r²SCAN+rVV10 gives monoclinic Sc3AsSe6 [C2/m, #12] a density of 4.68 g cm⁻³, an energy above the convex hull of competing phases of 25 meV per atom and a cohesion energy of 4.68 eV per atom.